DFT results

Task: estimate the DFT (PBEsol) result for HfC (space group #225) (shear plane (111), shear direction [11-2], remaining stresses zero) (remark: the same calculation in r2SCAN missed its lab check; in r2SCAN an instability sets in before the peak).
Answer: theoretical strength in shear τth (first local maximum of the Cauchy stress) 56.4 GPa

Task: estimate the RPBE result for NaCl (space group #225) (shear plane (110), shear direction [1-10], remaining stresses zero) (remark: the same calculation in r2SCAN missed its lab check; in r2SCAN an instability sets in before the peak).
Answer: theoretical strength in shear τth (first local maximum of the Cauchy stress) 1.49 GPa

Task: estimate the DFT (PBEsol) result for Rh2Si (space group #62) (Co2Si-type cell with c > a > b, [001] shear loading on (010), otherwise stress-free) (remark: the same calculation in r2SCAN missed its lab check; the functionals may not fail in the same way).
Answer: theoretical strength in shear τth (first local maximum of the Cauchy stress) 11.0 GPa

Q: What does r2SCAN meta-GGA give for PdSi (space group #62) (MnP-type cell with c > a > b, [100] shear loading on (010), otherwise stress-free) (remark: this method missed its lab check)?
A: The theoretical strength in shear τth (first local maximum of the Cauchy stress) is 8.99 GPa and the theoretical strength as a fraction of the shear modulus (τth/μ) is 0.110.